Simulation summary

InGaZnO4 (amorphous, low density, 5.53 g/cm³), O atom (bonded to 1 In, 1 Ga and 1 Zn; to 2 In, 1 Ga and 1 Zn without the defect; 2.75 Å from the defect) at an O vacancy (charge +2; the missing O was bonded to 2 In and 1 Ga; nearest metals In at 2.1 Å, In at 2.5 Å, Ga at 2.6 Å, Ga at 3.2 Å and Zn at 3.6 Å); LAK on r²SCAN geometries (remark: such values missed their lab check; a learned potential made the glass; includes a lasting rearrangement of the glass); ¹⁷O quadrupole coupling constant (C_Q) 4.35 MHz